Calculated properties

formula & symmetry & method & magnetic moment per atom [μB/atom] \\
\hline
monoclinic Zn2Ag13 & C2/m, no. 12 & r2SCAN & 0.00 \\
CaAc3 & P63/mmc & PBEsol & 0.00 \\